First-principles data

RbLiMg(BH4)4 [Aea2] was studied in r2SCAN meta-GGA, where its shortest B–H distance equals 1.20 angstrom, its shortest Li–H distance equals 1.97 angstrom, its shortest Mg–H distance equals 1.99 angstrom and its shortest Rb–H distance equals 2.89 angstrom. C₇H₃NO₄Pb [P2₁/c, monoclinic] was studied in r2SCAN+rVV10, where its conduction-band effective mass along b equals 2.1 mₑ and its electron effective mass at 2° from the a axis equals 16 mₑ.